{"formula": "wurtzite GaN", "sg": "P63mc", "case": "Ge on Ga's site next to Mn on Ga's site, charge 0, spin 5/2, about C1 symmetry, nucleus: Ga with 4 N at 1.90 to 1.96 Å, 3.18 Å from the atom with the most spin", "xc": "PBEsol on HSE06 geometries", "remark": "the isotropic part lacks core polarization", "⁶⁹Ga isotropic hyperfine coupling [MHz]": 12.4, "dipolar hyperfine coupling T(⁶⁹Ga) (A∥ = A_iso + 2T) [MHz]": 0.62}